First-principles data

1. Li3Ga2 (R-3m), (0001) surface, 18.4 Å film: revPBE DOS within ~0.2 eV of EF 0.354 states/eV per atom
2. EuZn2PAs (P3m1), (11-20) surface, 8.2 Å film: PBEsol (remark: doubtful) DOS within ~0.2 eV of EF 0.264 states/eV per atom